When BaPtSn2 (R-3m) is calculated with HSE06, the computed energy band gap is 0.00 eV.
We ran r2SCAN+D3(BJ) on Pt<sub>3</sub>SnS<sub>8</sub> (C2/m, no. 12) (lattice fixed to that of SnPt<sub>3</sub>Se<sub>8</sub>) and found that its computed energy band gap is 1.00 eV.